Simulation summary

Q: What does r2SCAN+rVV10 give for orthorhombic MgCdSb₄ (C222₁, No. 20)?
A: The compression modulus is 36 GPa.